DFT results

When the etch step *NH + HF(g) → F (on 1 Ga) + *NH-H (HF splitting its H-F bond; once the site has reacted with 1 HF) on adsorbate-free GaN(10-10) (simulation box with 0.99 nm² in-plane area) is calculated with r2SCAN+rVV10, the pre-reaction highest occupied energy level of the slab with respect to vacuum is -6.35 eV, the slab LUMO energy vs. vacuum before the reaction step is -4.37 eV and the outward dipole moment of the cell at the TS relative to the unreacted surface is -0.08 e Å.
We ran r2SCAN-D4/SMD//B3LYP-D4 on the Zn-O cleavage step in wet etching of In, Ga, Zn or Sn oxide (e.g. IGZO or ITO) with aqueous HCl (cluster model Zn(OH)(H2O)2-OSn(OH)3) (microsolvated by 3 additional H2O, c(preassociated etchant) = 1 mol/L, entering ligand first adds to the metal center) (remark: this method missed its lab check; the change with temperature is unreliable; the metal has fewer neighbors than in many solids, so may react far more easily than its film; the metal may hold too few waters; ωB97M-V's barriers on metals are below measured ones; forms with a further bridge, which can be much lower, were left out) and found that its base-10 logarithm of the per-bond Eyring rate in s⁻¹ at 80 °C and a pre-associated etchant concentration of 1 mol L⁻¹ is 9.5.
We ran B2GP-PLYP-D3(BJ)//ωB97X-D3(BJ) on the gas-phase ion-pair formation e⁻ + GaCl2(OMe) → GaCl(OMe)⁺ + Cl⁻ + e⁻ (remark: not checked against measurements) and found that its thermochemical threshold Eth(0 K) is 8.39 eV.
We ran r2SCAN on r2SCAN+rVV10 geometries on one He atom in a-SiCN:H with 39 at.% H (modeled as Si36N22C28H54) (guest in the most stable position of one cell, its centre 2.82 Å from the nearest atom of the empty glass, nearest guest–host pair He–H at 2.82 Å) (remark: not checked against measurements; the glass is a bond-switching model) and found that its insertion energy (from the gas phase, negative when bound) is 0.00 eV.
We ran r2SCAN with HSE06 band edges on W on Ga's site in zinc-blende GaAs (F-43m) (remark: such peaks were too low in GaN) and found that its emission peak energy for radiative hole capture in charge state 0 is 0.80 eV.
We ran r²SCAN on near-interface N vacancy in Si4O5N2/Si(001) (4.1 Å from interface 1 in a-Si4O5N2, coordinated by 3 Si) (remark: one site in one model; the defect moves or rebonds away from this site; includes a wider rearrangement of the stack; the same calculation in HSE06 missed its lab check) and found that its ε(+1/-1) − E_VBM, Si is 0.64 eV.
When the gas-phase ion-pair formation e⁻ + GeMe3 → GeMe2⁺ + CH3⁻ + e⁻ is calculated with B2GP-PLYP-D3(BJ)//ωB97X-D3(BJ) (remark: not checked against measurements), the thermochemical threshold Eth(0 K) is 9.90 eV.
When the band of the wag of CH2 bonded to C and N (3 modes per cell) at the reacting site after the step Si-H* + Hf(NEtMe)4 → Si-Hf(NEtMe)3* + HNEtMe on Si(111) with each topmost Si atom capped by a single H (computational cell 1.2 nm² in area) is calculated with rev-vdW-DF2 (remark: not checked against measurements; the product may have lower forms), the infrared intensity per cell for polarization perpendicular to the surface is 2.6 km/mol.
When the gas-phase dissociative ionization e⁻ + WF5(SMe) → WF5 + SMe⁺ + 2 e⁻ is calculated with B2GP-PLYP-D3(BJ)//ωB97X-D3(BJ) (remark: not checked against measurements), the thermochemical threshold Eth(0 K) is 11.62 eV.
We ran r2SCAN+rVV10 on Ca-doped polar orthorhombic Hf0.5Zr0.5O2 (Pca2₁) with Ca on 3.12% of cation sites and charge-compensating vacancies on 1.56% of O sites ((001) film, equibiaxial strain +1%, one SQS realization (Zr16Hf15CaO63), lowest unconstrained path found for polarization switching in 32 f.u.) (remark: not checked against measurements; the path passes a structure below both polar states) and found that its polarization reversal barrier is 27.8 meV per formula unit.
When the reactant complex of the gas-phase reaction Ru(chd)(CO)2 + Si(OH)3(Si(OH)3) → Ru(Si(OH)3)2(chd)(CO)2 (singlet; second reactant: a molecular model of an oxygen vacancy, which is an Si-Si bond; surface modeled: silica; chd: 1,3-cyclohexadiene) is calculated with ωB97X-D3(BJ), the breaking Si–Si bond length is 2.32 angstrom, the bond order (Mayer) of the cleaving Si–Si bond is 0.88, the Ru···Si separation for the shorter bond made in the reaction is 3.37 angstrom, the ruthenium–silicon Mayer bond order for the shorter bond formed during the reaction is 0.02, the Ru···Si separation for the longer bond made in the reaction is 4.12 angstrom and the ruthenium–silicon Mayer bond order for the longer bond formed during the reaction is 0.00.
We ran r2SCAN + Boltzmann transport with a constant mean free path on L21 ScPt2Sn (r2SCAN lattice parameters and atomic positions) (remark: this method missed its lab check; the lattice has imaginary phonons at 295 K in one or more functionals; the bands' parts of the mean Hall coefficient nearly cancel, so unequal scattering could change even its sign) and found that its low-field ordinary Hall constant at 295 K (positive if hole-like) is 0.129 ×10⁻¹⁰ m³/C.
We ran r2SCAN+rVV10 with HSE06 band edges on In-site Re (ReIn) in ZB InP (each chemical potential set to the energy per atom of the pure element) (remark: not checked against measurements) and found that its ΔHf (EF = E_VBM + Eg/2) is 2.40 eV and its favoured charge state with the Fermi energy at the middle of the band gap is 0.00 e.
We ran GGA-PBEsol on sulfur at the coincidence-lattice interface of rhodium (111) with the nitrogen-terminated (0001) face of WC-type TaN (solute coverage 1 atom per 1.00 nm², 16:13 coincidence cell, 13.9° rotation, TaN strained 1.5% and 1.5%) (remark: not checked against measurements; an idealized interface, with no sites tried inside the TaN) and found that its lowest segregation energy, referenced to a substitutional site in bulk Rh (negative values favour segregation) is -1.25 eV.
We ran RPBE on r2SCAN geometries on an Pd atom inserted into amorphous Ti37Al27C36 (inserted into the largest voids, then relaxed, average over sites) (remark: the same calculation in r2SCAN missed its lab check; a learned potential made the glass; single hops understate the barrier to diffusion) and found that its lowest single-hop migration barrier is 0.65 eV and its saddle-point energy of the lowest-barrier hop relative to bulk Pd is -0.24 eV.
We ran HSE06 on Si-site Y (YSi) in β-Si3N4 (charge 0, spin 1/2, about Cs symmetry, nucleus: Y with 5 N at 2.08 to 2.84 Å, part of the defect, 2.17 Å from the atom with the most spin) (remark: the isotropic part lacks core polarization) and found that its ⁸⁹Y principal hyperfine coupling constant (smallest in magnitude) is 3.66 MHz, its ⁸⁹Y HFC principal value (middle in magnitude) is 9.53 MHz and its largest-magnitude principal value of the ⁸⁹Y hyperfine tensor is 9.66 MHz.
When gaseous RuCl2(NH2)⁺ (triplet, cation of: amidodichlororuthenium) is calculated with PBE0-D3(BJ)//ωB97X-D3(BJ), the quintet-state electronic energy with respect to the triplet state is 0.31 eV.
When the gas-phase DEA reaction SiF2Cl + e⁻ → SiFCl + F⁻ is calculated with PBE0-D3(BJ)//ωB97X-D3(BJ) (remark: not checked against measurements), the thermochemical threshold Eth(0 K) is 1.37 eV.
We ran harmonic transition-state theory on rev-vdW-DF2 on the reaction Ru(cymene)(chd)* + O* → Ru(cyclo[CH2CHCHCHCHCH])(cymene)* + OH* on Ru(10-11) (chd: 1,3-cyclohexadiene, cymene: p-cymene) (remark: this method missed its lab check on barriers) and found that its log10 k_fwd (s⁻¹ per site, unit coverages) at 200 °C is -5.1, its log10 k_fwd (s⁻¹ per site, unit coverages) at 300 °C is -1.9, its log10 k_fwd (s⁻¹ per site, unit coverages) at 400 °C is 0.3 and its log10(k_rev/s⁻¹) at 300 °C, per site at unit coverages is -28.1.
We ran rev-vdW-DF2//r2SCAN+rVV10 on isopropanol adsorbed on a-HfO2 slab with 6.7 surface OH per nm² (1.19 nm² of surface per supercell) (remark: not checked against measurements; one patch of a glass that a learned potential made) and found that its non-dissociative adsorption energy (negative if bound) is -1.05 eV.
When O-site N (NO) in sapphire (Al2O3) (ground-state structure at each charge state q) is calculated with r²SCAN (remark: the supercell may bias an open shell's anisotropy; not checked against measurements), the strain derivative of the formation energy in charge state 0 under tensile biaxial strain in the (001) plane is -61 meV/%, the strain sensitivity of the defect formation energy under [100] uniaxial tensile stress, signed minimum over orientations (q = 0) is -42 meV/% and the strain derivative of the defect formation energy for uniaxial stress along [100] (tensile strain positive), charge state 0, maximum over defect orientations is -11 meV/%.
When an In atom (bonded to 5 O; to 6 O without the defect; 3.66 Å from the defect) at interstitial H (charge -1; as H on metal; nearest metals Ga at 1.5 Å, Zn at 1.7 Å, Ga at 2.9 Å, Ga at 3.3 Å and Ga at 3.4 Å) in a-InGaZnO (In:Ga:Zn = 1:4:1) is calculated with LAK on r2SCAN geometries (remark: such values missed their lab check, which had only other elements; a learned potential made the glass; usually not the lowest form at this charge), the ¹¹⁵In NQCC (C_Q) is -100 MHz.
When an ordered monolayer of the silanetriol C11H24O3Si (O-H* + R-Si(OH)3 → O-Si(OH)2R* + H2O, R = undec-10-enyl) on SiO2(0001) (α-quartz, 9.7 geminal SiOH/nm²) (4.87 molecules/nm², 1 per cell) is calculated with optB88-vdW on rev-vdW-DF2 geometries (remark: not checked against measurements; the silanes aren't cross-linked; includes a rearrangement of the surface), the per-molecule reaction energy ΔEr (from the uncoated surface and gaseous reactant, ΔEr < 0 favorable) is -1.71 eV.
We ran B3LYP-D4/C-PCM on the transition state in the aqueous cleavage of the Si-C bond of Si(OH)3-CH2Cl (a cluster model of a low-k film, as made or after a plasma) by acid hydrolysis with H3O⁺ (3 further explicit waters, etchant at 1 mol/L, direct path with no adduct; at this point: Si-O forms, Si-C breaks and 2 H transfers) and found that its interatomic distance r(Si-C) for the bond to the departing group is 2.299 angstrom, its modulus of the imaginary frequency ωi is 1324 cm-1, its Si···O distance for the bond being formed is 1.834 angstrom and its angle between the incoming and leaving groups at the reaction center is 174 deg.
We ran LAK + Landauer transport on P at the Σ17 (530)[001] symmetric tilt grain boundary in bcc Mo (interstitial, 3.46 solute atoms per nm²) (remark: the same calculation in r2SCAN missed its lab check on pure metals' clean boundaries; the solute changed the boundary's structure; may not be converged) and found that its segregation-induced change in GB specific resistance is 0.083 fΩ m², its area-normalized resistance is 1.02 fΩ m², its mean electron reflectance is 54.1 % and its Landauer conductance per unit area is 0.5307 ×10¹⁵ S/m².
We ran r²SCAN on Ni diffusing by the vacancy mechanism in N1 Zr1 (Fm-3m) (on the Zr sublattice, in a pair with one Zr vacancy) (remark: this method missed its lab check) and found that its activation energy of diffusion at a fixed vacancy concentration is 2.62 eV.
When the gas-phase dissociative electron attachment e⁻ + tBuNHNH2 → (CH3)3CNNH2⁻ + H (parent molecule: tert-butylhydrazine) is calculated with B2GP-PLYP-D3(BJ)//ωB97X-D3(BJ) (remark: not checked against measurements), the thermochemical threshold Eth(0 K) is 3.29 eV.
We ran r²SCAN on fluorine at the coincidence-lattice interface of molybdenum (110) with the nitrogen-terminated (0001) face of WC-type TaN (solute coverage 1 atom per 1.05 nm², 15:14 coincidence cell, 0.4° rotation, TaN strained 1.4% and -0.7%) (remark: not checked against measurements; an idealized interface, with no sites tried inside the TaN) and found that its lowest segregation energy, referenced to a substitutional site in bulk Mo (negative values favour segregation) is -2.18 eV.
When RhO(chd) adsorbed on Rh(111) (chd: 1,3-cyclohexadiene) is calculated with rev-vdW-DF2 (remark: this method missed its lab check), the formation energy relative to Rh(s), CH4(g), H2O(g) and H2(g) is 5.93 eV.
When polar orthorhombic (Pca21) ZrO2 with Gd on 6.25% of the cation sites, Ce on 3.12% of the cation sites and compensating vacancies on 1.56% of the O sites (stress-free, one quasi-random Zr29Gd2CeO63 cell) is calculated with HSE06 (remark: not checked against measurements), the unit-cell dimension a is 5.289 angstrom, the lattice parameter b is 5.092 angstrom and the c lattice parameter is 5.128 angstrom.
When Hf(OtBu)4 adsorbed on TiN(111), with a full layer of O in the places of the next N, and H on one O in three (intact molecule, surface coverage 0.62 nm^-2) is calculated with vdW-DF2 (remark: an idealized termination; at best metastable, as a reacted form is lower in r2SCAN+rVV10), the length of the shortest adsorbate-to-surface Hf-O bond is 2.66 angstrom.
We ran r2SCAN molecular dynamics on a recoil event initiated on the germanium sublattice of Ge (Fd-3m) (coordination 4 Ge, 144-atom box, 0 K, recoil angle ≈3° to [100] and 52° to a PKA-to-neighbor bond vector, impact parameter b = 1.9 Å for Ge 1.5 Å ahead) and found that its max. PKA displacement (E_PKA = 17.2 eV) is 6.13 angstrom.